An ordered monolayer of the phosphonic acid C11H25O4P (R-PO(OH)2 → RPO3H* + H*, R = 11-hydroxyundecyl, H* on a surface anion) on clean AlN(10-10) was studied in BEEF-vdW on rev-vdW-DF2 geometries (remark: this kind of calculation missed its lab check; at one density or more, protons moved, so the layer isn't quite the equation's product; at one density or more, the molecules pull a cation off the surface, and may etch it), where its packing density with the lowest energy per molecule among 2.59, 3.24 and 4.32 equals 3.24 molecules/nm². An ordered monolayer of the phosphonic acid C8H19O3P (R-PO(OH)2 → RPO3* + H2, R = octyl) on bare NiAl(110) was studied in BEEF-vdW on rev-vdW-DF2 geometries (remark: this kind of calculation missed its lab check; at one density or more, the molecules pull a cation off the surface, and may etch it), where its surface coverage giving the lowest energy per molecule, out of 3.46 and 4.33 equals 3.46 molecules/nm². An ordered monolayer of the thiol C18H38S (R-SH → RS* + ½ H2, R = octadecyl) on bare Cu(110) was studied in optB88-vdW on rev-vdW-DF2 geometries (remark: this kind of calculation missed its lab check; without the metal adatoms that real thiolates bind), where its packing density with the lowest energy per molecule among 3.72, 4.46 and 5.58 equals 4.46 molecules/nm². Within rev-vdW-DF2, an ordered monolayer of the phosphonic acid C11H25O3P (R-PO(OH)2 → RPO3H* + H*, R = undecyl, H* on a surface anion) on unpassivated (110) face of rutile-structured TiO2 (remark: this kind of calculation missed its lab check; sensitive to the slab's thickness; at one density or more, not every molecule is bonded to the surface; at one density or more, protons moved, so the layer isn't quite the equation's product) is found to have a packing density with the lowest energy per molecule among 2.61, 3.49 and 5.23 of 2.61 molecules/nm². Within BEEF-vdW on rev-vdW-DF2 geometries, an ordered monolayer of the carboxylic acid C9H18O2 (R-COOH → RCOO* + H*, R = octyl, H* on a surface anion) on clean MgO(100) (remark: this kind of calculation missed its lab check) is found to have a packing density with the lowest energy per molecule among 3.25, 3.79 and 4.55 of 4.55 molecules/nm². Within rev-vdW-DF2, an ordered monolayer of C6H6O (R-OH → RO* + H*, R = phenyl, H* on a surface anion) on bare RuO2(110) (remark: this kind of calculation missed its lab check; r2SCAN+rVV10's magnetism here may be an artefact; at one density or more, without spin, though the layer may be magnetic) is found to have a packing density with the lowest energy per molecule among 2.55, 3.4 and 5.1 of 2.55 molecules/nm². Within rev-vdW-DF2, an ordered monolayer of the alcohol C12H26O (R-OH → RO* + ½ H2, R = dodecyl) on pristine Au(111) (remark: this kind of calculation missed its lab check; without the herringbone reconstruction) is found to have a packing density with the lowest energy per molecule among 3.92, 4.58 and 5.49 of 4.58 molecules/nm². An ordered monolayer of the carboxylic acid C7H6O2 (R-COOH → RCOO* + H*, R = phenyl, H* on a surface anion) on bare wurtzite ZnO(10-10) was studied in r2SCAN+rVV10 on rev-vdW-DF2 geometries (remark: this kind of calculation missed its lab check), where its packing density with the lowest energy per molecule among 2.39, 2.98 and 3.98 equals 2.98 molecules/nm².